Simulation summary

When the zirconium 3d5/2 core state in tetragonal Zr3SiO8 in #121 is calculated with HSE06, the core-electron binding energy (CEBE) measured from the VB top is 178.22 eV.